Calculated properties

GGA-PBEsol gives phosphorus replacing arsenic in orthorhombic Sc$_5$Co$_2$As (Fmmm) (1 in 4) a substitution energy of -0.16 eV.
PBEsol+DMFT predicts that monoclinic CaFe$_4$Al$_8$ (C2/m) has a largest lasting moment of a d shell in the paramagnet of 1.006 μB and a largest instantaneous moment of a d shell of 1.921 μB.